Calculations on the V_Sc–C complex in Al3Sc in #221 (C coordination: 4 Al + 1 Sc) with r²SCAN yield a shortest C-Al distance of 1.98 Å, a shortest C-Sc distance of 2.25 Å and a distance of C from the nearest ideal Sc site (a vacated one) of 1.93 Å.